DFT results

PBEsol predicts that a (001)-oriented film of HfO2 (hafnium(IV) oxide) (~8 Å thick, outermost Hf replaced by Zr) has a mean distance to the nearest neighbour of 2.001 Å, a height between the outermost atoms of 6.398 Å and a distance from a replaced site to the nearest atom of the rest of the film of 1.959 Å.

PBEsol predicts that B substituting for C (next to 4 Si) in HfSi4C5 [I-4] (1 in 20) (remark: doubtful: the moment doesn't fit the electron count, so bands are partly filled on this k-mesh) has a net spin moment of the cell of 0.841 μB and a largest spin moment on one atom of 0.129 μB.

PBE predicts that N_C (site 2 of 3) in SnC (tin monocarbide) [#186] (1 out of 24) (remark: doubtful: it includes the strain energy of another functional's geometry) has a substitution energy of -0.36 eV.

r²SCAN predicts that C substituting for N in Ca2N [R-3m] (14.3% C) has a density of states within about 0.4 eV of the Fermi level of 0.332 states/eV per atom.

rev-vdW-DF2 predicts that the rock salt hafnium(III) nitride (001) surface [#225] (thickness t = 4.5 Å) has a work function of 3.22 eV. Experimentally, HfN (Fm-3m) has a work function of 3.7 eV.

PBE predicts that v_P⁰ (site 1 of 3) in Li3AgBe4P4 [#107] (24-atom cell, chemical potentials of the pure elements) has a formation energy of 2.16 eV.

PBEsol predicts that the (11-20) surface of K4ZnCSe [R3m] (5.5 Å film) has an ionization energy of 0.92 eV.

PBE predicts that the SnSiGe2 (110) surface [#122] (d_slab = 6.3 Å, hydrogen termination) has an electron affinity of 3.51 eV.

PBE gives P_S (next to 1 Hf and 2 Sn) in HfSnS4 [#74] (1 out of 16) a net spin moment of the cell of 1 μB and a largest spin moment on one atom of 0.308 μB.

PBEsol predicts that Cs2NaTaS4 [#70] has a hole mass (harmonic mean over directions) of 2.660 m_e.

PBE gives YSc2N3 [#164] (remark: without LO-TO splitting) a highest zone-center phonon of 602 cm⁻¹.

PBEsol predicts that Ru3Pt [#44] has a density of states within about 0.4 eV of the Fermi level of 1.079 states/eV per atom.